Simulation summary

1. bare Cu(111) slab, surface Cu atom (bonded to 9 Cu, and to C of the adsorbate; level with the adsorbate-free surface's top heavy atom; one of 3 alike) beside the adsorbed product of the step NMe2* → NMe* + CH3* (earlier: NMe2 is adsorbed alone), areal coverage of 1.14 per square nanometer: r2SCAN on r2SCAN+rVV10 geometries (remark: the product may have lower forms) Bader charge of Cu (ground state) 0.12 e, Bader charge of Cu (with the core hole, counting its charge) 0.62 e, range of the initial-state Cu 2p3/2 shifts over the like atoms (highest less lowest) 0.08 eV